one monolayer of SnGeSe2 in the SnS structure type, oriented with Ge,Se above and Sn,Se below, relaxed from a polar initial structure | r²SCAN+rVV10 (remark: not checked against measurements) | minus the ionisation energy measured to the vacuum above, at 0.78 of the way from Γ to X: -5.053 eV | CB edge position (Y point) vs. top vacuum level: -3.712 eV